Calculated properties

With rev-vdW-DF2, we obtain for a two-dimensional crystal of Hf4S4Te3Se (remark: doubtful: it includes the strain energy of another functional's geometry) an alloy formation energy referenced to the corresponding HfSTe and HfSSe sheets of 0.846 meV atom⁻¹.